PBEsol predicts that CaAg (Cmcm) (on the lattice of YAg) has a mean density of states in a window of roughly ±0.2 eV centred on EF of 0.572 states/eV per atom, an average Fermi velocity of 5.251 10⁵ m/s, an isotropically averaged Drude plasma energy of 5.000 eV and a direction-averaged ρλ of 12.32 10⁻¹⁶ Ω m².
MS-B86bl predicts that PdTa (P4/nmm) has a mean density of states in a window of roughly ±0.2 eV centred on EF of 0.505 states/eV per atom and an average Fermi velocity of 4.753 10⁵ m/s.
AM05+U gives Gd₃OSc (Pm3̄m) (under 6 GPa pressure) (remark: not the ground state) a mean density of states in a window of roughly ±0.2 eV centred on EF of 0.836 states/eV per atom, a spin polarization near the Fermi level of -16.76 % and a largest single-site spin moment (m_max) of 6.993 μB.
r²SCAN+D3(BJ) predicts that Ga3Al2N4P (R3m) (-1% biaxial strain in the (10-10) plane) has a mean density of states in a window of roughly ±0.2 eV centred on EF of 0.062 states/eV per atom, an energy relative to the unstrained structure of 2.581 meV atom⁻¹ and a direction-averaged in-plane stress σip (positive for tension) of -3.446 GPa.
PBEsol predicts that MoV₆ (R3̄) ((0001)-plane biaxial strain: +1.5%) has a mean density of states in a window of roughly ±0.2 eV centred on EF of 1.456 states/eV per atom, an energy relative to the unstrained structure of 3.669 meV atom⁻¹ and a direction-averaged in-plane stress σip (positive for tension) of 2.811 GPa.
vdW-DF-C09 gives Ba₂LiO₆Ti (Fm3̄m) (remark: doubtful: a missing or small moment may come from starting with too little spin, or none) a mean density of states in a window of roughly ±0.2 eV centred on EF of 1.372 states/eV per atom and a largest single-site spin moment (m_max) of 0.000 μB.
rev-vdW-DF2 predicts that AsPRh₃ (I2₁2₁2₁) ((100) biaxial strain, ε∥ = +2.4%, ε⊥ = 0) has a mean density of states in a window of roughly ±0.2 eV centred on EF of 0.554 states/eV per atom.
HSE06 gives Al₄La (I4/mmm) a mean density of states in a window of roughly ±0.2 eV centred on EF of 0.446 states/eV per atom.
r2SCAN predicts that Ca₂Mg₃Pd₂ (C2/m) has a mean density of states in a window of roughly ±0.2 eV centred on EF of 0.480 states/eV per atom.
LDA predicts that AgGaNi₂ (P4/mmm) has a mean density of states in a window of roughly ±0.2 eV centred on EF of 0.300 states/eV per atom.
WC predicts that Al₂MoNi₃ (P4/mmm) has a mean density of states in a window of roughly ±0.2 eV centred on EF of 0.670 states/eV per atom.
HSE06 predicts that PbV₃ (Pm3̄n) (fixed V₃Pt cell) has a mean density of states in a window of roughly ±0.2 eV centred on EF of 0.710 states/eV per atom.
PBEsol predicts that TiFeNiAl (F-43m) has a mean density of states in a window of roughly ±0.2 eV centred on EF of 0.815 states/eV per atom, an average Fermi velocity of 2.716 10⁵ m/s, a spin polarization near the Fermi level of 0.70 %, a Hill-averaged shear modulus GH of 70.13 GPa, a Young's modulus E in the Hill approximation of 187.0 GPa and a second-order elastic constant C11 of 230.6 GPa.
r2SCAN gives Al₃Cu (Pm3̄n) a mean density of states in a window of roughly ±0.2 eV centred on EF of 0.380 states/eV per atom.
r2SCAN gives beta-magnesium silver antimonide (P4/nmm) ((100)-plane biaxial strain: +2.25%) a mean density of states in a window of roughly ±0.2 eV centred on EF of 0.116 states/eV per atom, an energy relative to the unstrained structure of 7.826 meV atom⁻¹ and a direction-averaged in-plane stress σip (positive for tension) of 2.282 GPa.
r²SCAN-L predicts that NbSiC2 (R3m) has a mean density of states in a window of roughly ±0.2 eV centred on EF of 0.469 states/eV per atom and an average Fermi velocity of 3.185 10⁵ m/s.
r²SCAN-L gives AgPt₃ (Pmmm) a mean density of states in a window of roughly ±0.2 eV centred on EF of 1.288 states/eV per atom and an average Fermi velocity of 2.886 10⁵ m/s.
rev-vdW-DF2 gives AlMoNi₆ (P4/mmm) a mean density of states in a window of roughly ±0.2 eV centred on EF of 0.814 states/eV per atom.
HSE06 gives WMoN (P2/m) a mean density of states in a window of roughly ±0.2 eV centred on EF of 0.407 states/eV per atom.
WC gives GeTa (I4₁/amd) a mean density of states in a window of roughly ±0.2 eV centred on EF of 0.795 states/eV per atom and an average Fermi velocity of 4.375 10⁵ m/s.
SCAN gives Sn3SiGe4 (Cm) (at 1 GPa) a mean density of states in a window of roughly ±0.2 eV centred on EF of 0.085 states/eV per atom.
MS-PBEl predicts that AlGa₃N₂P₂ (P3m1) (+1.5% [112̄0] uniaxial strain) has a mean density of states in a window of roughly ±0.2 eV centred on EF of 0.068 states/eV per atom.
MS2 gives Si₂Ti₂V (P4/mbm) (+1% [110] uniaxial strain) a mean density of states in a window of roughly ±0.2 eV centred on EF of 0.524 states/eV per atom.
HISS predicts that MoP2 (C2/m) (+3% biaxial strain in the (001) plane, other dimensions held) has a mean density of states in a window of roughly ±0.2 eV centred on EF of 0.147 states/eV per atom, an energy relative to the unstrained structure of 36.74 meV atom⁻¹ and a direction-averaged in-plane stress σip (positive for tension) of 12.89 GPa.
OFR2 gives Ti2InN (P63/mmc) a mean density of states in a window of roughly ±0.2 eV centred on EF of 0.531 states/eV per atom.
HSE06 predicts that AlScYZn (F4̄3m) has a mean density of states in a window of roughly ±0.2 eV centred on EF of 0.421 states/eV per atom, an average Fermi velocity of 4.975 10⁵ m/s, a Hill-averaged shear modulus GH of 48.26 GPa, a Young's modulus E in the Hill approximation of 118.1 GPa, a second-order elastic constant C11 of 103.5 GPa and a second-order elastic constant C12 of 55.18 GPa.
HSE06 gives Ir₅Pt₃ (P4/mmm) (under 5 GPa pressure) a mean density of states in a window of roughly ±0.2 eV centred on EF of 0.948 states/eV per atom.
SCAN predicts that Ti2PdSb3 (P-4m2) has a mean density of states in a window of roughly ±0.2 eV centred on EF of 0.681 states/eV per atom.
r²SCAN+rVV10 gives Re₃Se₄Te₂ (P3̄m1) a mean density of states in a window of roughly ±0.2 eV centred on EF of 0.797 states/eV per atom.
LDA predicts that SeTe₃TiZr (P3m1) (fixed TiMoSeTe₃ cell) has a mean density of states in a window of roughly ±0.2 eV centred on EF of 0.868 states/eV per atom.
PBEsol gives NbRuGe (P-6m2) a mean density of states in a window of roughly ±0.2 eV centred on EF of 0.497 states/eV per atom, an average Fermi velocity of 5.698 10⁵ m/s, a Hill-averaged shear modulus GH of 93.38 GPa, a Young's modulus E in the Hill approximation of 246.5 GPa, a second-order elastic constant C11 of 410.3 GPa and a second-order elastic constant C12 of 228.4 GPa.
AM05 predicts that γ-molybdenum monocarbide (P6̄m2) has a mean density of states in a window of roughly ±0.2 eV centred on EF of 0.207 states/eV per atom and an average Fermi velocity of 5.838 10⁵ m/s.